SCAN+rVV10 predicts that In3P2As (P-4m2, #115) has a mean electron effective mass of 0.04 m_e.
r2SCAN+D3(BJ)-ATM predicts that In2Ga2AlP5 (Imm2) (remark: doubtful) has a mean electron effective mass of 0.38 m_e.
r²SCAN gives HgCd3SSe3 (Cm, #8) a mean electron effective mass of 0.07 m_e.
GGA-PBEsol gives Lu2Sc2S3O4 (Amm2, #38) a mean electron effective mass of 0.32 m_e.
r2SCAN+D3(BJ) predicts that Al2SeSH2 (P1) (remark: doubtful) has a mean electron effective mass of 0.74 m_e.
r²SCAN gives Cs4Br2IClF4 (Amm2, #38) a mean electron effective mass of 1.88 m_e.
rev-vdW-DF2 predicts that MgZnCdSeTe2 (C2) has a mean electron effective mass of 0.10 m_e.
r2SCAN+D3(BJ) gives ZnPSeS2 (P-1, #2) a mean electron effective mass of 0.28 m_e.
r2SCAN+rVV10 gives Tl3Cd2Cl7 (I4/mmm) a mean electron effective mass of 0.48 m_e.
HISS gives PbAl4Sb4S (R3m, #160) a mean electron effective mass of 0.49 m_e.
r2SCAN+D3(BJ)-ATM gives K2ZnSiS4 (I-4, #82) a mean electron effective mass of 0.37 m_e.
rVV10 gives BaSr2I6 (R-3m, #166) a mean electron effective mass of 0.84 m_e.
vdW-DF3-opt1 gives AlNbO4 (F-43m) (remark: doubtful) a mean electron effective mass of 0.70 m_e.
GGA-PBEsol predicts that Ca2SnGeS4 (P2/m) has a mean electron effective mass of 0.27 m_e.
WC predicts that BeZnSi2P4 (I-4) (remark: doubtful) has a mean electron effective mass of 0.30 m_e.
r2SCAN+D4 gives CdHg2Zn2Se5 (R3m, #160) a mean electron effective mass of 0.04 m_e.